| Compound | Space group | System | Theory | Remark | Result |
|---|---|---|---|---|---|
| Co7Al | Fm-3m | +2.25% biaxial strain in the (001) plane | PBEsol+DMFT | - | largest lasting moment of a d shell in the paramagnet 0.660 μB; largest instantaneous moment of a d shell 1.621 μB; mass enhancement of the quasiparticles 1.954 |
| orthorhombic Co$_2$InAg$_3$Ru$_4$ | Amm2, no. 38 | - | GGA-PBEsol | - | formation energy 0.28 eV/atom |
| tetragonal Zr$_2$W$_3$TiC$_6$ | P4mm, no. 99 | +2% biaxial strain parallel to (100) | r²SCAN | - | volume 11.5 Å³/atom |
| TlVF8 | Amm2 | -1% uniaxial strain along [001] | M06-SX | - | theoretical band gap 3.80 eV |
| monoclinic PdNi$_2$BiIn$_6$ | Pm, no. 6 | - | GGA-PBEsol | - | theoretical band gap 0.00 eV |
| trigonal SrHg$_5$P$_4$ | P$\bar{3}$m1, no. 164 | - | SOGGA | - | theoretical band gap 0.00 eV |
| triclinic C$_4$H$_{10}$N$_4$Se$_2$ | P$\bar{1}$, no. 2 | P = 4 GPa | HSE06+D3 | - | mean electron effective mass 2.05 m_e |
| cubic ScMn$_2$ | Fd$\bar{3}$m, no. 227 | - | PBEsol+SOC | doubtful | density of states within about 0.2 eV of the Fermi level 1.277 states/eV per atom; largest spin moment on one atom 0.187 μB |